Calculated properties

According to optB86b-vdW on r2SCAN geometries, vacancy-mediated rhenium diffusion in trigonal Ni2Al3 intermetallic (space group P-3m1, trigonal) (Ni sublattice, paired with V_Ni, rich limits at the elemental references or the onset of spontaneous vacancy formation, other compounds not considered) (remark: the same calculation in r2SCAN missed its lab check; diffusion in real samples may be far faster) has a diffusion activation energy at the equilibrium vacancy concentration under Ni-rich conditions of 4.16 eV and a diffusion activation energy at the equilibrium vacancy concentration under Al-rich conditions of 2.62 eV.
According to RPBE on r2SCAN geometries, vacancy-mediated rhodium diffusion in cubic hafnium monocarbide (space group Fm-3m, cubic) (C sublattice, paired with V_C, rich limits at the elemental references or the onset of spontaneous vacancy formation, other compounds not considered) (remark: the same calculation in r2SCAN missed its lab check; diffusion in real samples may be far faster) has a diffusion activation energy at the equilibrium vacancy concentration under Hf-rich conditions of 2.65 eV and a diffusion activation energy at the equilibrium vacancy concentration under C-rich conditions of 3.77 eV.